Simulation summary

In7GaGe7O24(CO4) (P1), (-212) surface by DFT-r2SCAN (remark: may be polar) => surface energy 1.02 J/m2